Task: estimate the DFT (PBEsol) result for Y3Cu2PdIn3 in P-62m.
Answer: ΔH_f -0.59 eV per atom

Q: What does DFT (PBEsol) give for ErTlSe2 in R-3m?
A: The ΔH_f is -1.29 eV per atom.

Task: estimate the hybrid DFT (HSE06) result for In2Ga4P3Bi3 in P3m1 (remark: doubtful: it includes the strain energy of another functional's geometry).
Answer: ΔH_f -0.11 eV per atom

Q: What does RPA@r2SCAN give for CdTiTeO6 in P312?
A: The ΔH_f is -1.89 eV per atom.

Q: What does hybrid DFT (HSE06) give for MgZn3Sn4As8 in P1?
A: The ΔH_f is -0.29 eV per atom.

Task: estimate the optB88-vdW result for ZrTaRu2 in P4/mmm.
Answer: ΔH_f -0.49 eV per atom

Task: estimate the MACE-MPA-0 (machine-learned potential) result for WPt3 in P6_3/mmc.
Answer: ΔH_f -0.23 eV per atom

Task: estimate the rev-vdW-DF2 result for Cd2MgSeTe2 in Cm (remark: doubtful: it includes the strain energy of another functional's geometry).
Answer: ΔH_f -0.66 eV per atom

Task: estimate the DFT (PBEsol) result for CaHOBr in P6_3mc.
Answer: ΔH_f -2.10 eV per atom

Q: What does r2SCAN+D3(BJ) give for Mg3GeO in Pm-3m?
A: The ΔH_f is -1.26 eV per atom.

Q: What does DFT (r2SCAN) give for TaTiVN3 in P3?
A: The ΔH_f is -1.35 eV per atom.

Q: What does BEEF-vdW give for Cd5SSeTe3 in R3m?
A: The ΔH_f is -0.50 eV per atom.

Task: estimate the DFT (PBEsol) result for Hf3P4 in R-3m.
Answer: ΔH_f -0.96 eV per atom

Task: estimate the DFT (r2SCAN) result for ordered Hf0.5Ti1.5N in Amm2.
Answer: ΔH_f -1.41 eV per atom

Task: estimate the DFT (PBEsol) result for Hf3SeS in Cmcm.
Answer: ΔH_f -1.08 eV per atom

Task: estimate the RPA@r2SCAN result for HfTiIr6 in Fm-3m.
Answer: ΔH_f -0.78 eV per atom

Q: What does DFT (r2SCAN) give for SrCaPdGa in Amm2?
A: The ΔH_f is -0.59 eV per atom.

Task: estimate the DFT (r2SCAN) result for Mg2Rh in P-3m1.
Answer: ΔH_f -0.37 eV per atom

Task: estimate the MS2 result for LiBaInSb2 in I-4m2 (remark: doubtful: it includes the strain energy of another functional's geometry).
Answer: ΔH_f -0.70 eV per atom

Task: estimate the BLYP result for BeCu2GeSe4 in I-42m.
Answer: ΔH_f -0.40 eV per atom

Q: What does hybrid DFT (HSE06) give for Li3PSSe3 in Cm?
A: The ΔH_f is -0.91 eV per atom.

Task: estimate the rev-vdW-DF2 result for NaAgBr6 in R-3 (remark: doubtful: it includes the strain energy of another functional's geometry).
Answer: ΔH_f -0.52 eV per atom

Q: What does r2SCAN+SOC give for TaZrMo2P4 in Amm2?
A: The ΔH_f is -0.91 eV per atom.

Task: estimate the r2SCAN+SOC result for Cu2HgGeSe3Te in Cm (remark: doubtful: it includes the strain energy of another functional's geometry).
Answer: ΔH_f -0.26 eV per atom